Computed values

gas-phase dissociative ionization e⁻ + SiMe2Cl → SiMe2 + Cl⁺ + 2 e⁻ by r²SCAN-D4//ωB97X-D3(BJ) (remark: not checked against measurements) => thermochemical threshold at 0 K 17.14 eV
gas-phase dissociative ionization e⁻ + Ta(NtBu)Cl3 → TaCl3 + NtBu⁺ (rearranged) + 2 e⁻ by ωB97M-V//ωB97X-D3(BJ) (remark: not checked against measurements; a ground state's spin is unsure; spin-contaminated) => thermochemical threshold at 0 K 12.05 eV
Re⁺ + Br + 2e⁻ channel of gas-phase ReBr electron ionization by ωB97M-V//ωB97X-D3(BJ) (remark: not checked against measurements; a ground state's spin is unsure) => thermochemical threshold at 0 K 10.28 eV
the gas-phase dissociative ionization e⁻ + Mo(O)EtCl → Mo(O)Et + Cl⁺ + 2 e⁻ by CCSD(T)//ωB97X-D3(BJ) (remark: not checked against measurements; some of this molecule's thresholds have a large triples correction; a ground state's spin is unsure) => thermochemical threshold at 0 K 17.61 eV
electron-attachment-induced cleavage of vapor-phase SnClI₂ into neutral SnI₂ and the atomic chlorine anion by r²SCAN-D4//ωB97X-D3(BJ) (remark: not checked against measurements) => thermochemical threshold at 0 K -1.30 eV
the gas-phase dissociative electron attachment e⁻ + YOBr → YO⁻ + Br by CCSD(T)//ωB97X-D3(BJ) (remark: not checked against measurements) => thermochemical threshold at 0 K 2.65 eV
the gas-phase dissociative electron attachment e⁻ + B(SiH3)2 → B(SiH3) + SiH3⁻ by r²SCAN-D4//ωB97X-D3(BJ) (remark: not checked against measurements; a structure keeps a stray imaginary mode) => thermochemical threshold at 0 K 2.12 eV
the gas-phase dissociative electron attachment e⁻ + GaH2Cl → GaHCl + H⁻ by CCSD(T)//ωB97X-D3(BJ) (remark: not checked against measurements) => thermochemical threshold at 0 K 2.63 eV
reaction BCl₂(OSiH₃)(g) + e⁻ → BCl(OSiH₃)⁻(g, rearranged) + Cl(g) by CCSD(T)//ωB97X-D3(BJ) (remark: not checked against measurements) => thermochemical threshold at 0 K 2.51 eV
gas-phase dissociative ionization e⁻ + TaCl4(acac) → TaCl3(acac) + Cl⁺ + 2 e⁻, acac: acetylacetonato by B2GP-PLYP-D3(BJ)//ωB97X-D3(BJ) (remark: not checked against measurements) => thermochemical threshold at 0 K 16.69 eV
gas-phase DEA reaction MnOBr₂ + e⁻ → MnOBr⁻ + Br by B2GP-PLYP-D3(BJ)//ωB97X-D3(BJ) (remark: not checked against measurements; spin-contaminated) => thermochemical threshold at 0 K -1.13 eV
gas-phase dissociative electron attachment e⁻ + BMe(OMe)2 → BMe(OMe)⁻ + OCH3 by ωB97M-V//ωB97X-D3(BJ) (remark: not checked against measurements) => thermochemical threshold at 0 K 5.55 eV
gas-phase ion-pair formation e⁻ + AlMe(OMe) → Al(OMe)⁺ + CH3⁻ + e⁻ by B2GP-PLYP-D3(BJ)//ωB97X-D3(BJ) (remark: not checked against measurements) => thermochemical threshold at 0 K 10.02 eV
H⁻ loss from gaseous AlH₃(py) upon electron attachment to leave AlH₂(py), py: pyridine by ωB97M-V//ωB97X-D3(BJ) (remark: not checked against measurements) => thermochemical threshold at 0 K 2.62 eV
electron-attachment-induced cleavage of vapor-phase VCl₃I into neutral VCl₃ and the atomic iodine anion by PBE0-D3(BJ)//ωB97X-D3(BJ) (remark: not checked against measurements) => thermochemical threshold at 0 K -1.25 eV
the gas-phase dissociative ionization e⁻ + Ir(O)H2 → Ir(O)H⁺ + H + 2 e⁻ by ωB97M-V//ωB97X-D3(BJ) (remark: not checked against measurements) => thermochemical threshold at 0 K 12.30 eV